[PBE0-D3(BJ)/SMD//B3LYP-D4] the aqueous cleavage of the Ge-Ge bond of Ge(OH)2-Ge on an edge of a ten-atom cage cut from germanium and capped with H, as on a (100) face (a cluster model of germanium) by OH⁻, 3 further explicit waters, etchant at 1 mol/L, associative path (remark: this method missed its lab check; ωB97M-V's barriers for Ge and SiGe are far above those from measured etch rates): Gibbs energy barrier at 25 °C (largest rise from the reactants or any minimum reached first) = 74.1 kJ/mol, log10 of the Eyring rate per bond in s⁻¹ (25 °C, 1 mol/L of etchant) = -0.2
[ωB97M-V/C-PCM//B3LYP-D4] oxidation by aqueous H2O2 of the Si–Si bond in silicon modeled as a Si(SiH3)F2–SiH3 cluster, concerted (one-step) oxidation with 1 M etchant and no further explicit water molecules (remark: this method missed its lab check; a closed shell was kept, though an open one is lower; probably too high, as this functional overestimates saddles with a long O-O bond): Gibbs energy barrier at 25 °C (largest rise from the reactants or any minimum reached first) = 138.4 kJ/mol, log10 of the Eyring rate per bond in s⁻¹ (25 °C, 1 mol/L of etchant) = -11.4
[PBE0-D3(BJ)/SMD//B3LYP-D4] breaking of the Sn-O bond in a cluster model of SnO, Sn(OH)-OSnOH, on reaction with HF in the aqueous phase, 3 added explicit waters, c(etchant) = 1 mol/L, via initial addition of the new group to the metal (remark: this method missed its lab check; rough, as its top isn't a saddle; the metal has fewer neighbors than in many solids, so may react far more easily than its film; the metal may hold too few waters; ωB97M-V's barriers on metals are below measured ones; forms with a further bridge, which can be much lower, were left out): Gibbs energy barrier at 25 °C (largest rise from the reactants or any minimum reached first) = 33.4 kJ/mol, log10 of the Eyring rate per bond in s⁻¹ (25 °C, 1 mol/L of etchant) = 6.9
[ωB97M-V/SMD//B3LYP-D4] the aqueous cleavage of the Cd-S bond of Cd(OH)(H2O)2-SH (a cluster model of CdS) by water, 3 further explicit waters, in pure water, hydrolysis (remark: this method missed its lab check; the metal has fewer neighbors than in many solids, so may react far more easily than its film; the metal may hold too few waters; ωB97M-V's barriers on metals are below measured ones): Gibbs energy barrier at 25 °C (largest rise from the reactants or any minimum reached first) = 63.4 kJ/mol, log10 of the Eyring rate per bond in s⁻¹ (25 °C, in pure water) = 1.7
[ωB97M-V/SMD//B3LYP-D4] the aqueous cleavage of the Ge-Si bond of GeH2(SiH3)-SiH3 (a cluster model of SiGe) by HF with H3O⁺, 3 further explicit waters, etchant at 1 mol/L, its parts already together, dissociative path (remark: this method missed its lab check; ωB97M-V's barriers for Ge and SiGe are far above those from measured etch rates): Gibbs energy barrier at 25 °C (largest rise from the reactants or any minimum reached first) = 187.1 kJ/mol, log10 of the Eyring rate per bond in s⁻¹ (25 °C, 1 mol/L of preassociated etchant) = -20.0
[ωB97M-V/C-PCM//B3LYP-D4] cleavage of the Si–Si bond in the Si cluster model SiF3-SiH2OH by HF in water, associative attack at 1 molar etchant, with 3 more water molecules included explicitly (remark: this method missed its lab check): Gibbs energy barrier at 25 °C (largest rise from the reactants or any minimum reached first, even off the path) = 91.6 kJ/mol, log10 of the Eyring rate per bond in s⁻¹ (25 °C, 1 mol/L of etchant) = -3.3
[LC-ωPBE-D3(BJ)/SMD//B3LYP-D4] the aqueous cleavage of the W-O bond of WO2(OH)-OWO2OH (a cluster model of WO3) by two HF, 3 further explicit waters, etchant at 1 mol/L, its parts already together, an alternative to the lowest path found, a path on which the metal first binds the new group (remark: this method missed its lab check; rough, as a constrained structure stands in for a saddle; the metal has fewer neighbors than in many solids, so may react far more easily than its film; the metal may hold too few waters; ωB97M-V's barriers on metals are below measured ones; forms with a further bridge, which can be much lower, were left out): Gibbs energy barrier at 25 °C (largest rise from the reactants or any minimum reached first) = 52.9 kJ/mol
[PBE0-D3(BJ)/SMD//B3LYP-D4] oxidative attack of ClO⁻ on the Si–Si bond of the SiH(SiH3)(OH)–SiH3 cluster model of Si in water, 3 further explicit waters, etchant at 1 mol/L, a second alternative to the lowest path found, multistep oxidation (remark: this method missed its lab check; only the oxidant's O transfer was searched, and its Cl transfer may be much faster): Gibbs energy barrier at 25 °C (largest rise from the reactants or any minimum reached first) = 41.0 kJ/mol
[ωB97M-V/SMD//B3LYP-D4] reaction in water in which peracetic acid oxidizes the Si–Si bond of SiF3–Si(OH)3 (a molecular model of silicon), with 3 extra water molecules treated explicitly, 1 mol L⁻¹ etchant, oxidation via a multistep mechanism (remark: this method missed its lab check): Gibbs energy barrier at 25 °C (largest rise from the reactants or any minimum reached first) = 35.2 kJ/mol, log10 of the Eyring rate per bond in s⁻¹ (25 °C, 1 mol/L of etchant) = 6.6, log10 of the second-order Eyring rate constant per bond in L mol⁻¹ s⁻¹ (25 °C, dilute limit) = 6.6
[LC-ωPBE-D3(BJ)/SMD//B3LYP-D4] Zr–N bond breaking by HF2⁻(aq) in the ZrF3-NHZr(OH)3 cluster model of an oxidized Zr nitride surface, 3 added explicit waters, c(etchant) = 1 mol/L, via initial addition of the new group to the metal (remark: this method missed its lab check; the metal has fewer neighbors than in many solids, so may react far more easily than its film; the metal may hold too few waters; ωB97M-V's barriers on metals are below measured ones; forms with a further bridge, which can be much lower, were left out): Gibbs energy barrier at 25 °C (largest rise from the reactants or any minimum reached first) = 65.2 kJ/mol, log10 of the Eyring rate per bond in s⁻¹ (25 °C, 1 mol/L of etchant) = 1.4
[ωB97M-V/C-PCM//B3LYP-D4] breaking of the Si-O bond in a cluster model of SiO2, Si(OH)3-OSi(OH)3, on reaction with H3PO4 in the aqueous phase, 1 further explicit water, etchant at 1 mol/L, a second alternative to the lowest path found, associative path (remark: this method missed its lab check): Gibbs energy barrier at 25 °C (largest rise from the reactants or any minimum reached first) = 87.7 kJ/mol
[LC-ωPBE-D3(BJ)/SMD//B3LYP-D4] NH2O⁻-induced rupture of the Si–H bond of SiH3-H in aqueous media, associative attack at 1 molar etchant, with 3 more water molecules included explicitly (remark: this method missed its lab check): Gibbs energy barrier at 25 °C (largest rise from the reactants or any minimum reached first) = 71.7 kJ/mol, log10 of the Eyring rate per bond in s⁻¹ (25 °C, 1 mol/L of etchant) = 0.2
[ωB97M-V/SMD//B3LYP-D4] H3PO4-assisted attack of water on SiF3-OAl(OH)2(H2O) (a cluster representing aluminum silicate) that breaks the Si–O bond in aqueous solution, 3 extra explicit H2O, [etchant] = 1 M, associative alternative to the lowest pathway found (remark: this method missed its lab check; the metal has fewer neighbors than in many solids, so may react far more easily than its film; the metal may hold too few waters; forms with a further bridge, which can be much lower, were left out): Gibbs energy barrier at 25 °C (largest rise from the reactants or any minimum reached first) = 51.6 kJ/mol
[PBE0-D3(BJ)/SMD//B3LYP-D4] OH⁻ attack on a SiF3-N(CH3)SiH3 cluster representing SiCN with Si–N bond rupture in aqueous medium, 3 extra explicit H2O, [etchant] = 1 M, associative alternative to the lowest pathway found (remark: this method missed its lab check; ωB97M-V's Si-N barriers are far below those from measured etch rates): Gibbs energy barrier at 25 °C (largest rise from the reactants or any minimum reached first) = 46.6 kJ/mol
[ωB97M-V/C-PCM//B3LYP-D4] aqueous-phase Si–N bond cleavage by H2O in the silicon nitride model cluster Si(OH)3-NHSi(NH2)3, associative mechanism in pure water, 3 extra explicit H2O, alternative to the lowest-energy path found (remark: this method missed its lab check; ωB97M-V's Si-N barriers are far below those from measured etch rates): Gibbs energy barrier at 25 °C (largest rise from the reactants or any minimum reached first) = 88.6 kJ/mol
[LC-ωPBE-D3(BJ)/SMD//B3LYP-D4] aqueous-phase Si–N bond cleavage by H2O in the silicon nitride model cluster SiF3-N(SiH3)2, no extra explicit H2O, [etchant] = 1 M, associative mechanism (remark: this method missed its lab check; ωB97M-V's Si-N barriers are far below those from measured etch rates): Gibbs energy barrier at 25 °C (largest rise from the reactants or any minimum reached first) = 110.9 kJ/mol, log10 of the Eyring rate per bond in s⁻¹ (25 °C, in pure water) = -6.6